Computed values

Within HSE06 on r²SCAN geometries, an In atom (bonded to 5 O; 3.38 Å from the defect) at an O vacancy holding one H (charge -1; as H on metal; the missing O was bonded to 2 In and 1 Ga; nearest metals Ga at 2.1 Å, Ga at 2.3 Å, In at 2.6 Å, In at 2.8 Å and In at 3.5 Å) in InGaZnO₄ (amorphous) (remark: such values missed their lab check, which had only other elements; a learned potential made the glass; it may ionize in a larger cell; metals trap two of the electrons, and in HSE06 such forms are almost never as stable as charge +1) is found to have a C_Q(¹¹⁵In) of -251 MHz.